Calculated properties

crystal, symmetry, case, functional, remark, result
YAuO2, P63/mmc, -3% uniaxial strain along [11-20], DFT (PBEsol), -, cell volume per atom 15.9 Å³ per atom
ScInTa2O8, P2, -, DFT (PBEsol), doubtful, hole effective mass mh* harmonically averaged over directions 2.713 mₑ
InScN2, P3m1, -, AM05, doubtful: it includes the strain energy of another functional's geometry, E_form -0.82 eV per atom
Hg3Zn2S5, R3m, -, MACE-MPA-0+D3(BJ) (machine-learned potential), -, E_form -0.44 eV per atom
Sm2MnIr2, C2/m, -, PBEsol+DMFT, 4f levels left out, computed electronic band gap 0.00 eV
Sc2MnNi3, Cmmm, -, WC, -, computed electronic band gap 0.00 eV
Fe3Zn, Fm-3m, -, WC, -, DOS within ~0.2 eV of EF 1.054 states/eV per atom; Fermi velocity averaged over the Fermi surface 1.981 10⁵ m/s; near-EF spin polarization -57.17 %; maximum local spin moment 2.312 Bohr magnetons
WMo3S2Te6, Imm2, +1.5% biaxial strain in the (010) plane, rev-vdW-DF2, -, cell volume per atom 24.3 Å³ per atom
BaAg2Ga3, P6/mmm, -, SevenNet-l3i5 (machine-learned potential), -, E_form -0.29 eV per atom
ZrP2O6H2, P-3m1, +1.6% biaxial strain in the (0001) plane, PET-OMat-S+D3(BJ) (machine-learned potential), -, strain-induced change in total energy 4.083 meV/atom; mean biaxial stress (tension positive) 2.855 GPa
CoPt6Sn, P4/mmm, +2% biaxial strain in the (001) plane, DFT (PBEsol), -, lattice parameter along the a axis 3.996 Å; lattice parameter c 7.668 Å; ρ_calc 18.29 g/cc; average nearest-neighbor distance 2.733 Å; shortest center-to-vertex distance in the Co coordination polyhedron 2.703 Å; longest Co bond length in the first coordination shell 2.825 Å
BiZnPTe, R-3m, +1% biaxial strain in the (0001) plane, HSE06+D3, -, computed electronic band gap 0.94 eV